crystal  case  theory  remark  Bader charge of Hf (with the core hole, counting its charge) [e]
clean monoclinic HfO₂(001) slab  surface Hf atom (bonded to 6 O; 0.9 Å below the adsorbate-free surface's top heavy atom) beside intact adsorbed Ru(EtCp)2, coverage 0.95 × 10¹⁴ cm⁻²  r2SCAN on r2SCAN+rVV10 geometries  the surface is metastable, as it has a lower form; partly dissociated, with a bond stretched by over 18%; a bond of the surface opens; less sure, as electrons probably drifted into a level that the hole pulls down  2.75